Calculated properties

When the T2-molybdenum borosilicide(001) surface (Si-terminated, with 2 Mo beneath) is calculated with r2SCAN, the vacuum work function is 4.8 eV.
When the LaCoAl4(101) surface (space group Pmma) (Al-terminated, with La beneath) is calculated with r2SCAN, the vacuum work function is 3.8 eV.
We ran r2SCAN on the Sc5ZrZn4(100) surface (space group P4/mmm) (ZrZn4-terminated, with 5 Sc beneath) and found that its vacuum work function is 3.9 eV.
When the Hf2Ru3Sb2(10-11) surface (space group R3m) (Sb-terminated, with Ru, Hf, Ru, Sb and Ru beneath) is calculated with r2SCAN, the vacuum work function is 4.3 eV.
We ran r2SCAN on the (110) surface of AgCuNi2F8 (space group Cmmm) (ending in 2 F over 2 Ni) and found that its vacuum work function is 7.4 eV.
We ran r2SCAN on the SrAu3Ge(001) surface (space group P4/nmm) (Ge-terminated, with 4 Au beneath) and found that its vacuum work function is 4.7 eV.
We ran r2SCAN on the La2Ni5B4(110) surface (space group C2/m) (B-terminated, with Ni beneath) and found that its vacuum work function is 3.2 eV.
We ran r2SCAN on the Ca2NiSn6(011) surface (space group Amm2) (terminated by a half layer of Sn, with Sn and Ni beneath) and found that its vacuum work function is 4.2 eV.
When the zirconium thallium carbide MAX phase(0001) surface (Tl-terminated, with Zr beneath) is calculated with r2SCAN, the vacuum work function is 4.4 eV.
When the Sr2RuIrO6(10-11) surface (space group R-3) (Ir-terminated, with O beneath) is calculated with r2SCAN, the vacuum work function is 4.6 eV.
When the Sr3Au2(11-26) surface (space group R-3) (Sr2Au-terminated, with Sr beneath) is calculated with r2SCAN, the vacuum work function is 2.7 eV.
When the Y2Al(001) surface (space group Pnma) (Y-terminated, with Al beneath) is calculated with r2SCAN, the vacuum work function is 2.8 eV.